Compound & Space group & System & Method & Remark & Net spin moment of the cell [μB] & Largest spin moment on one atom [μB] \\
\hline
4H-SiC & P63mc & N substituting for C (site 2 of 2), under -1% of biaxial strain in the (0001) plane, 1 in 16 & PBE0 & doubtful & 0.500 & 0.007 \\
Ga$_{2}$AlP$_{2}$As & P3m1, #156 & point defect Mg$_{Al}$, 1-in-4 replacement & PBEsol+D3(BJ) & doubtful & 0.000 & 0.000 \\
2H-WSSe & - & point defect Sb$_{Se}$, 1-in-8 replacement & HSE06 & doubtful & 0.500 & 0.098 \\
In$_{5}$GaSe$_{6}$ & - & point defect Ga$_{Se}$[0] (site 5 of 6) in a sheet, 36-atom simulation cell & LDA & doubtful & 0.000 & 0.000 \\